We ran PET-OMat-S (machine-learned potential) on LiCo7O8 (R-3m, #166) (remark: doubtful) and found that its shear modulus (Hill average) is 69.49 GPa, its Young's modulus (Hill average) is 180.6 GPa, its Poisson's ratio (Hill average) is 0.299, its longitudinal speed of sound in a polycrystal is 6.392 km/s, its transverse speed of sound in a polycrystal is 3.420 km/s and its elastic Debye temperature is 535.8 K.